DFT results

Within HSE06 at r2SCAN's lattice, a Se-for-As substitution next to a Si-for-As substitution in gallium arsenide (charge state 0, Cs symmetry) is found to have a mean bond length d_Si–Ga from the defect Si to its 4 nearest Ga atoms (64-atom host supercell, 1×1×1 k-mesh) of 2.372 angstrom.